DFT results

## monoclinic Ba2CaYTe4 [P2/m, No. 10]
r²SCAN+rVV10 results
normalized first moment of the occupied Te 5p projected density of states about E_F: -3.68 eV

## orthorhombic VCuZn [Cmme, No. 67]
DFT-r2SCAN results
imaginary part of the interband dielectric function at 0.5 eV: 71
imaginary part of the interband dielectric function at 0.75 eV: 60
imaginary part of the interband dielectric function at 1 eV: 52
imaginary part of the interband dielectric function at 1.25 eV: 32
imaginary part of the interband dielectric function at 1.5 eV: 24
imaginary part of the interband dielectric function at 2 eV: 27

## cubic ScFe4P12 [Im-3, No. 204]
DFT-r2SCAN results
wavelength at the reflectance minimum: 610 nm
R_min at the reflectivity dip: 43 %

## tetragonal MnRh4Ga5 [P4/mmm, No. 123]
DFT-r2SCAN results
imaginary part of the interband dielectric function at 3 eV: 13
imaginary part of the interband dielectric function at 5 eV: 5.9

## trigonal AgTaMoO6 [P-31c, No. 163]
DFT-r2SCAN results
dE_g/dP: -49.9 meV/GPa
calculated V(dE_g/dV): 3.18 eV
calculated dE_g^dir/d ln V: 2.85 eV
bulk modulus B: 63.8 GPa

## RhCu5Zn6 [Cmmm]
DFT-r2SCAN results
resistivity–mean free path product along the worst axis: 11.9 ×10⁻¹⁶ Ω m²

## orthorhombic FrFeTe2 [Immm, No. 71]
r²SCAN+rVV10 results
net magnetic moment μ: 0.00 μB per atom

## tetragonal NaBa4Ga2B8O18Br3 [P42nm, No. 102]
DFT-r2SCAN results
number of 5p electrons per barium atom in filled states: 6.0
mean energy of the filled barium 5p states measured from the valence band edge: -11.54 eV
number of 4s electrons per gallium atom in filled states: 0.5
mean energy of the filled gallium 4s states measured from the valence band edge: -7.48 eV
number of 4p electrons per gallium atom in filled states: 0.8
mean energy of the filled gallium 4p states measured from the valence band edge: -5.03 eV